Simulation summary

Q: What does r²SCAN give for 12R-Ba4ZrRu3O12?
A: The electrons per atom (filled shells, Ba 5p) is 5.9, the band centre from the valence band top (filled shells, Ba 5p) is -12.27 eV, the electrons per atom (filled shells, Zr 4d) is 1.9, the band centre from the valence band top (filled shells, Zr 4d) is -4.50 eV, the electrons per atom (filled shells, Ru 4d) is 5.9 and the band centre from the valence band top (filled shells, Ru 4d) is -3.76 eV.